First-principles data

Task: estimate the r2SCAN+D3(BJ)+SOC result for NbZr4N4 (#87).
Answer: calculated band gap E_g 0.00 eV

Task: estimate the HSE06@PBE result for AlGaInN3 (#44).
Answer: calculated band gap E_g 2.32 eV

Task: estimate the evGW@r2SCAN result for GaAgTeSe (#24).
Answer: calculated band gap E_g 0.67 eV

Task: estimate the HSE06 result for the (11-20) surface of TiNbMo4Ru2 (R-3m) (11.0 Å film).
Answer: calculated band gap E_g 0.00 eV

Q: What does PBEsol give for Bi3Sn2Cd2Sb (#5)?
A: The calculated band gap E_g is 0.00 eV.

Task: estimate the HSE06 result for the (010) surface of In5AsSb4 (Cm) (6.8 Å film).
Answer: calculated band gap E_g 0.79 eV

Q: What does r2SCAN give for NiCa2C2 (#164)?
A: The calculated band gap E_g is 0.00 eV.

Task: estimate the HSE06 result for GaPdNb (#107).
Answer: calculated band gap E_g 0.00 eV

Task: estimate the mBEEF result for IrCrTi2 (#225).
Answer: calculated band gap E_g 0.00 eV

Q: What does r2SCAN give for the SnCdPbS3(11-20) surface (#156) (8.1 Å slab)?
A: The calculated band gap E_g is 1.63 eV.

Q: What does r2SCAN give for a (001) surface slab of TiPSe (thickness ≈ 12 Å, indices referred to the ordered cell, Te substituted for the outermost Se)?
A: The calculated band gap E_g is 0.00 eV.

Task: estimate the r2SCAN+rVV10 result for the Ni2B(001) surface (#62) (6.2 Å slab).
Answer: calculated band gap E_g 0.00 eV
In experiments on bulk Ni2B (I4/mcm), the band gap is 0 eV (metallic, no gap).